orthorhombic Nb5TaAs2P4 (Imm2, #44), uniaxial [001] strain of -1% / SCAN / calculated electronic band gap: 0.00 eV